Formula  Space group  Method  Formation energy [eV/atom]
Rb₃CuI₂  Immm  r2SCAN meta-GGA  -1.01